Calculated properties

Calculations on Cu2ZnGa2Se5 [Cm, #8] with r2SCAN yield an average distance from the Ga site to its 4 nearest neighbors of 2.439 Å.
With r2SCAN+D3(BJ), we obtain for Ga4Se3S [Cm, #8] an average distance from the Ga site to its 4 nearest neighbors of 2.426 Å.
Calculations on Y2Cu3Ga [Cm, #8] with r2SCAN yield an average distance from the Ga site to its 4 nearest neighbors of 2.544 Å.